First-principles data

PBEsol on HSE06 geometries run on tetragonal SrTiO3, complex formed by a Mg atom occupying a Ti lattice site and a vacant O site, charge +1, spin 1/2, on the O site with 4 Sr and 2 Ti at a mean 2.49 Å, about C1 symmetry, nucleus: Sr with 11 O at 2.60 to 2.84 Å, 2.6 Å from the atom with the most spin (remark: this charge is never the stable one; some of the distortion may be the host's own) finished: ⁸⁷Sr quadrupole coupling e²Qq/h = -28.9 MHz, net unpaired spin inside the atomic Voronoi polyhedron = -0.002 electrons
DD-PBE0 on HSE06 geometries run on HfZrO4 (Pc), Sr on Hf's site next to Ta on Hf's site, polar orthorhombic phase, Hf and Zr in alternate (001) planes, charge -2, spin 1/2, about C1 symmetry, nucleus: Sr with 8 O at 2.26 to 3.08 Å, part of the defect, 3.52 Å from the atom with the most spin (remark: the sign means little, as η is near 1) finished: ⁸⁷Sr quadrupole coupling e²Qq/h = -45.6 MHz